chalcopyrite-type ZnSiP2, rhodium at the silicon position, 12.5% Rh-doped by PBEsol+SOC (remark: doubtful: the moment doesn't fit the electron count, so bands are partly filled on this k-mesh) → theoretical largest E_g near the Fermi energy 0.326 eV, theoretical occupied-unoccupied gap 0.000 eV [experiment: undoped ZnSiP2 (I-42d): band gap = 2.14 eV (124 K, pseudodirect or indirect, weak, E perpendicular to c, possibly defect-related, absorption)]
diamond cubic Sn, lutetium at a substitutional site, 12.5% Lu-doped by SCAN → electronic DOS in a window of about ±0.4 eV centered on the Fermi energy 0.655 states/eV per atom
Fe3CoNi3 [R3m] by MEAM (force field) → elastic modulus C44 55.12 GPa, Poisson's ratio from the Hill-averaged bulk and shear moduli 0.337, polycrystalline longitudinal elastic wave velocity v_l 5.803 km s⁻¹, transverse acoustic velocity v_T in polycrystalline form 2.875 km s⁻¹, Debye temperature from elastic constants 427.2 K
Zr2Pt9Sn [P4/mmm], neutral platinum vacancy (site 2 of 4), 24 atoms per supercell by r²SCAN+SOC → electronic DOS in a window of about ±0.4 eV centered on the Fermi energy 0.232 states/eV per atom
langasite Ba3Fe3Si2TaO14, neutral tantalum-on-silicon antisite defect, 46 atoms per supercell by r2SCAN (remark: not the ground state) → mean outward relaxation of the nearest neighbours around the defect 0.205 Å, maximum change in position of a host atom 0.320 Å
CsAcTe2 [R-3m] by MGGAC → theoretical largest E_g near the Fermi energy 2.621 eV, theoretical occupied-unoccupied gap 2.621 eV
Cs2PtH4 [P42/mnm], (100) surface, 9.1 Å film by r2SCAN → E_surf 0.20 J m-2
Ta3B2 [P4/mbm], titanium at the tantalum position (12-fold site), 1 in every 18 substituted by HSE06 → electronic DOS in a window of about ±0.4 eV centered on the Fermi energy 0.253 states/eV per atom
Ta2RuPt [C2/m] by HISS+SOC → theoretical VBM–CBM gap 0.00 eV
CoNiCuAl3 [P4mm], (110)-oriented surface, slab thickness = 6.1 Å by r2SCAN (remark: doubtful) → largest on-site spin moment 1.142 μ_B
FeSn4 [P4/mcc] by PBEsol (remark: doubtful) → electronic DOS in a window of about ±0.2 eV centered on the Fermi energy 0.446 states/eV per atom
PbO2 [I4/m], (110)-oriented surface, slab thickness = 15.9 Å by rSCAN → CBM depth below vacuum 7.28 eV
U2Co3Si [P63/mmc], (10-10) surface, 8.7 Å film by optPBE-vdW → electronic DOS in a window of about ±0.2 eV centered on the Fermi energy 1.619 states/eV per atom, spin polarisation of the electronic states near the Fermi level 17.13 %, largest on-site spin moment 1.536 μ_B
ThTlTe2Br [P21/m], (010)-oriented surface, slab thickness = 8.9 Å by r²SCAN+SOC → theoretical VBM–CBM gap 1.72 eV
BaCuSe2, (001) film, about 9 Å thick (on the ordered crystal's own axes) by TM → work function 4.93 eV
Ba3LaSn2O9 [P-3m1], neutral La-on-Ba antisite (site 2 of 2), 30-atom cell, from the pure elements by r²SCAN+rVV10 → formation energy -2.44 eV
BeCN2 [I-4m2], (100)-oriented surface, slab thickness = 11.8 Å by HISS → theoretical VBM–CBM gap 5.92 eV
BaSi2 [P4332], Zr substituting for Ba, 1 in 8 by PBEsol (remark: doubtful) → substitution energy 1.86 eV
YMn2Ge2 [I4/mmm], neutral germanium vacancy, 25 atoms per supercell by PBEsol+DMFT → largest long-lived d-shell local moment in the paramagnetic state 3.485 μ_B, largest instantaneous d-electron local moment 3.645 μ_B
Ir3RhAl4 [I4/mmm], (100) surface, 4.2 Å film by HSE06 → theoretical VBM–CBM gap 0.00 eV
W3MoSe8 [P-6m2], antimony at the selenium position (site 4 of 4), 1 in every 24 substituted by r²SCAN+D3(BJ) → substitution energy 2.38 eV
Fe2P [Pnma] by r2SCAN (remark: doubtful: it relaxed to a cell whose proportions differ from the given one's by over 8%) → enthalpy of formation -0.32 eV atom⁻¹ [experiment: Fe2P (P-62m): formation enthalpy = -161 kJ/mol (298 K)]
La3InSn3 [C2/m], (001)-oriented surface, slab thickness = 14.7 Å by r²SCAN+D3(BJ) → work function 2.97 eV
orthorhombic BaVS3, (010)-oriented surface, slab thickness = 17.1 Å by PBEsol+DMFT → largest long-lived d-shell local moment in the paramagnetic state 0.891 μ_B, largest instantaneous d-electron local moment 1.883 μ_B, quasiparticle mass enhancement factor m*/m_b 1.809